formula  symmetry  method  elastic Debye temperature [K]
SrCl4  P-1  DFT (PBEsol)  133.1
Ta2NbSi2  P4/mbm  PET-OMat-S (machine-learned potential)  391.7
RhIn2  P4/mmm  DFT (PBEsol)  282.3
La2AsSe  P4/mmm  DFT (PBEsol)  277.4
ordered Ba2AgAs0.5P0.5  P2/m  DFT (PBEsol)  156.9
GaAl5N5Sb  R3  DFT (r2SCAN)  613.1
Zr3MoPt2Si3  Amm2  DFT (PBEsol)  428.4
Sc2TeSeH2  P-6m2  DFT (PBEsol)  482.9
CaS2 (calcium disulfide)  I4/mcm  DFT (PBEsol)  444.9
BaAl2S2Se2  Cccm  DFT (PBEsol)  253.4
ordered Mg0.25Cd0.5Zn0.25O  Pmm2  DFT (PBEsol)  303.7
LiCd2GaO4  I-42m  DFT (PBEsol)  300.8
LiAgAl2S4  I-4  DFT (PBEsol)  329.0
SrMg2PAs  P3m1  DFT (PBEsol)  392.6
YAsO3  R3m  MACE-MPA-0 (machine-learned potential)  301.1
Rb2Mg2PSb  P4mm  DFT (PBEsol)  231.8